tetragonal HfSiS (001)/tetragonal NiF₂ (100) / r2SCAN+rVV10 with HSE06 band edges (remark: this method failed a lab check: a barrier's change between two metals on one substrate) / Schottky barrier Φn: 1.73 eV / Schottky barrier Φp: 4.26 eV
AuAl₂ (111)/monolayer MoTe₂ contact / r2SCAN+rVV10 with HSE06 band edges (remark: this method failed a lab check: a barrier's change between two contacts, against spectra) / Schottky barrier Φn: 0.549 eV / Schottky barrier Φp: 0.826 eV
Ti₂AlC/Si (001) metal-semiconductor junction / r2SCAN with HSE06 band edges (remark: this method failed its lab check) / Schottky barrier Φn: 0.29 eV / Schottky barrier Φp: 0.83 eV
hexagonal YCu₅ (0001)/orthorhombic MgB₄ (100) / r2SCAN+rVV10 with HSE06 band edges (remark: this method failed a lab check: a barrier's change between two metals on one substrate) / Schottky barrier Φn: 0.97 eV / Schottky barrier Φp: -0.30 eV
AgMg (110) in contact with BeO (10−10) (wurtzite type) / r2SCAN+rVV10 with HSE06 band edges / Schottky barrier Φn: 4.49 eV
orthorhombic Nb₃B₄ (001)/trigonal La₂O₃ (0001) / r2SCAN+rVV10 with HSE06 band edges (remark: this method failed a lab check: a barrier's change between two metals on one substrate) / Schottky barrier Φn: 1.34 eV / Schottky barrier Φp: 3.93 eV
amorphous Ga0.7La0.3O1.29N0.14 on GaN / r2SCAN with hybrid band edges (remark: a learned potential made the glass; this method failed a lab check: barrier for electrons) / ΔEc (Ga₀.₇La₀.₃O₁.₂₉N₀.₁₄ minus GaN): 0.862 eV
Pm-3m LaPd3(100) on F-43m TbNiSb(100) / r2SCAN+rVV10 with HSE06 band edges (remark: this method failed a lab check: a barrier's change between two metals on one substrate; 4f levels left out) / Schottky barrier Φn: 0.26 eV / Schottky barrier Φp: 0.19 eV
Ti(0001) on LiYF4(101) (scheelite structure) / r2SCAN+rVV10 with HSE06 band edges / Schottky barrier Φn: 3.12 eV
ZrO₂ on Ge / r2SCAN with hybrid band edges (remark: a learned potential made the glass; this method failed its lab check) / ΔEc (ZrO₂ minus Ge): 1.911 eV / ΔEv (barrier for holes from Ge into ZrO₂): 2.918 eV; vs lab value: the interface of Ge with ZrO2: conduction band offset = 1.76 eV (in size, XPS), valence band offset = 3.36 eV (in size, XPS)
Ni/diamond (110) metal-semiconductor junction / r2SCAN with HSE06 band edges (remark: this method failed its lab check) / Schottky barrier Φn: 4.16 eV / Schottky barrier Φp: 1.14 eV; vs lab value: Ni on C (diamond): Schottky barrier for electrons = 4.3 eV (film, (111) face, approximate; P-doped homoepitaxial, oxygen-terminated surface, Fermi level pinned, C-V), Schottky barrier for holes = 1.6 eV (film, (111) face, 300 K, B-doped homoepitaxial, oxygen-terminated surface, C-V)
PtSn/In₂AsP (001) metal-semiconductor junction / r2SCAN with HSE06 band edges (remark: this method failed its lab check) / Schottky barrier Φn: 0.11 eV / Schottky barrier Φp: 0.64 eV
PdTe₂/GaN (000-1) metal-semiconductor junction / r2SCAN with HSE06 band edges (remark: this method failed its lab check) / Schottky barrier Φn: 2.05 eV / Schottky barrier Φp: 1.10 eV
LaPd5 on Cd2SeTe(110) / r2SCAN with HSE06 band edges (remark: this method failed its lab check) / Schottky barrier Φn: -0.28 eV / Schottky barrier Φp: 1.38 eV
Fm-3m ScSe(100) on Pbam PbZrO3(001) / r2SCAN+rVV10 with HSE06 band edges (remark: this method failed a lab check: a barrier's change between two metals on one substrate) / Schottky barrier Φn: -0.05 eV / Schottky barrier Φp: 3.58 eV
ScGe/Ge (001) metal-semiconductor junction / r2SCAN with HSE06 band edges / Schottky barrier Φn: 0.42 eV / Schottky barrier Φp: 0.24 eV
Pnma Cr3C(011) on Fddd Sc2Se3(001) / r2SCAN+rVV10 with HSE06 band edges (remark: this method failed a lab check: a barrier's change between two metals on one substrate) / Schottky barrier Φn: 0.25 eV / Schottky barrier Φp: 1.00 eV
Td-MoTe₂/monolayer SnO contact / r2SCAN+rVV10 with HSE06 band edges (remark: this method failed a lab check: a barrier's change between two contacts, against spectra) / Schottky barrier Φn: 2.424 eV / Schottky barrier Φp: 1.564 eV
ZrSi₂/CdS (10-10) metal-semiconductor junction / r2SCAN with HSE06 band edges (remark: this method failed a lab check: a barrier's change between two contacts on one III–V crystal; this method failed a lab check: a barrier's change between two nitrides or other such compounds on Si or Ge) / Schottky barrier Φn: 0.23 eV / Schottky barrier Φp: 1.93 eV
CoAl (110) in contact with LiF (001) (rock salt type) / r2SCAN+rVV10 with HSE06 band edges / Schottky barrier Φn: 5.79 eV
cubic CoSi (111)/hexagonal SrTa₄O₁₁ (11-20) / r2SCAN+rVV10 with HSE06 band edges (remark: this method failed a lab check: a barrier's change between two metals on one substrate) / Schottky barrier Φn: 1.17 eV / Schottky barrier Φp: 3.75 eV
V(110) on ZrO2(210) (polar orthorhombic hafnia structure) / r2SCAN+rVV10 with HSE06 band edges / Schottky barrier Φn: 1.15 eV
amorphous AlScO3 on In2AsP / r2SCAN with hybrid band edges (remark: a learned potential made the glass; this method failed its lab check) / ΔEc (AlScO₃ minus In₂AsP): 3.241 eV / ΔEv (barrier for holes from In₂AsP into AlScO₃): 2.546 eV
Nb (110)/monolayer PdSe₂ contact / r2SCAN+rVV10 with HSE06 band edges (remark: the sheet didn't stay whole; this method failed a lab check: a barrier's change between two contacts, against spectra) / Schottky barrier Φn: 1.013 eV / Schottky barrier Φp: 1.232 eV